Calculated properties

diamond cubic Si (Fd-3m), C substitutional neighboring a Fe interstitial, total magnetic moment 3 μB for q = +1 and 2 μB for q = 0, metastable configuration at q = +1 by HISS (remark: the pair isn't bound at some charges; this method missed its lab check) => transition level above valence band (+1/0) 1.12 eV, transition level below conduction band (+1/0) 0.30 eV
ZrSi2 (Cmcm), diffusion of interstitial C by PBEsol on rescaled r2SCAN geometries (remark: not checked against measurements; the barrier within one plane is at rougher settings; one hop wasn't confirmed by a DFT saddle, so a barrier may be higher) => migration barrier for diffusion within the (010) plane (without zero-point energy) 1.20 eV, migration barrier for diffusion within the (010) plane (with zero-point energy from r2SCAN) 1.16 eV